MgCdZnO3 in Cm, neutral Cd vacancy (site 1 of 2), 36-atom cell, from the pure elements
functional: r²SCAN
ΔE_f: 5.49 eV

tetragonal ordered MnGa0.5Al0.5Sn in P4mm, neutral Sn-on-Ga antisite defect (SnGa), 24-atom supercell, elemental reference states
functional: r²SCAN
ΔE_f: 0.61 eV

K2PdCl4 in P4/mmm, neutral Pd vacancy, 28-atom cell, from the pure elements
functional: PBEsol
ΔE_f: 3.58 eV

monoclinic In3Cu5O4 in P2, neutral In self-interstitial (In_i), 24-atom supercell, elemental reference states
functional: PBE
ΔE_f: 0.35 eV